LaPdGa₁₁ (#12) by DFT (r2SCAN) → mean Bader basin volume V_Bader of La 23.6 Å3, mean Bader basin volume V_Bader of Pd 18.8 Å3, mean Bader basin volume V_Bader of Ga 17.9 Å3
GaZr3N2 (P63/mmc) by DFT (r2SCAN) → mean Bader basin volume V_Bader of Ga 23.2 Å3, mean Bader basin volume V_Bader of Zr 13.4 Å3, mean Bader basin volume V_Bader of N 12.5 Å3